Computed values

| Formula | Symmetry | Case | Functional | Result |
|---|---|---|---|---|
| delta-SnAu | P63/mmc, no. 194 | Mo_Sn center, sublattice concentration 1/16 | v2-sregTM | density of states within about 0.4 eV of the Fermi energy 0.400 states/eV per atom; spin polarisation in the vicinity of the Fermi level 5.12 %; total spin moment per cell 3.686 Bohr magnetons; largest on-site spin moment 2.778 Bohr magnetons |
| YAsS4 | P-1, no. 2 | two-dimensional crystal, 2-layer | r2SCAN+D3(BJ) | cleavage energy E_cl 0.28 J/m^2 |
| AlCu11 | P-62m, no. 189 | (10-10)-oriented surface, 7.6-Å-thick slab | r2SCAN+D3(BJ) | surface energy 2.39 J/m^2 |
| Pd7Nb | I4/mmm, no. 139 | (100)-oriented surface, 5.9-Å-thick slab | hybrid DFT (HSE06) | calculated E_g 0.00 eV |